Computed values

Pt(111), with a quarter layer of O in fcc hollows (2×2), etch step *Pt + *OH + HF(g) → *Pt-F + H2O(g) (HF turning OH into H2O; once the site has reacted with 1 HF), 1.07 nm² cell by r2SCAN+rVV10 (remark: its electronic state is in doubt) -> Pt-F separation at the saddle point (bond formed in the reaction) 2.39 Å, O-H separation at the saddle point (bond formed in the reaction) 1.41 Å, interatomic F-H distance in the activated complex (bond cleaved by the reaction) 1.00 Å, O-Pt interatomic distance at the saddle point, shorter of two bonds the reaction breaks 2.04 Å, r‡(O-Pt), longer of two cleaved bonds 2.52 Å, lower bound on the magnitude of the transition-state imaginary frequency 145 cm⁻¹